DFT results

| Compound | Space group | Case | Theory | Result |
|---|---|---|---|---|
| C54 TiSi2 | Fddd | - | r2SCAN | frequency of the lowest Γ-point optical mode (negative values denote imaginary frequencies) 196.1 cm-1 |
| indium aluminum gallium telluride (In₂AlGaTe₄) | C2, No. 5 | - | vdW-DF2 | frequency of the lowest Γ-point optical mode (negative values denote imaginary frequencies) 15.26 cm-1 |
| Zr₂SSeTe₂ | Imm2, No. 44 | - | PBEsol | frequency of the lowest Γ-point optical mode (negative values denote imaginary frequencies) 50.41 cm-1 |
| Hg3Zn3Se4Te2 | Cm | at 0.5 GPa | PBEsol | frequency of the lowest Γ-point optical mode (negative values denote imaginary frequencies) 18.75 cm-1 |
| Ca3BBiO3 | P63/mmc | on the lattice of Ca3BSbO3 | r2SCAN+D4 | frequency of the lowest Γ-point optical mode (negative values denote imaginary frequencies) 58.73 cm-1; direction-averaged optical dielectric constant 5.373; orientationally averaged refractive index in the long-wavelength limit 2.318; birefringence (ne − no) -0.141 |
| indium gallium aluminum phosphide (In₂GaAlP₄) | P3m1, No. 156 | at a pressure of 4 GPa | HSE06 | frequency of the lowest Γ-point optical mode (negative values denote imaginary frequencies) 46.57 cm-1 |
| strontium silver sulfide (SrAg₂S₂) | I4/mmm, No. 139 | - | PBEsol | frequency of the lowest Γ-point optical mode (negative values denote imaginary frequencies) 32.93 cm-1 |
| palladium indium antimonide (Pd₉InSb₂) | P3̄m1, No. 164 | with the lattice vectors of Ni₉InSb₂ | r2SCAN | frequency of the lowest Γ-point optical mode (negative values denote imaginary frequencies) 108.8 cm-1 |
| gold lithium fluoride (AuLiF₆) | R3̄, No. 148 | - | PBEsol | frequency of the lowest Γ-point optical mode (negative values denote imaginary frequencies) 106.4 cm-1 |
| W2N | P63/mmc | - | optB88-vdW | frequency of the lowest Γ-point optical mode (negative values denote imaginary frequencies) 38.46 cm-1 |
| Cd2SeTe | I-42d | at 0.5 GPa | HSE06 | frequency of the lowest Γ-point optical mode (negative values denote imaginary frequencies) 40.66 cm-1 |
| MoPt₃ intermetallic | Pmmm, No. 47 | - | HSE06 | frequency of the lowest Γ-point optical mode (negative values denote imaginary frequencies) 92.47 cm-1 |
| RuAl₂ intermetallic | I4/mmm, No. 139 | [110] axis strained by -2.25%, remaining dimensions unchanged | GAM | frequency of the lowest Γ-point optical mode (negative values denote imaginary frequencies) 285.0 cm-1 |
| TaV3CN | Cm | - | PBEsol | frequency of the lowest Γ-point optical mode (negative values denote imaginary frequencies) 172.6 cm-1 |
| TaMo2W3 | P4/mmm | - | MACE-MPA-0 (machine-learned potential) | frequency of the lowest Γ-point optical mode (negative values denote imaginary frequencies) 87.08 cm-1 |
| hafnium zirconium silicide (HfZrSi) | P4/nmm, No. 129 | with the lattice vectors of HfTiSi | PET-OMat-S (machine-learned potential) | frequency of the lowest Γ-point optical mode (negative values denote imaginary frequencies) 101.3 cm-1 |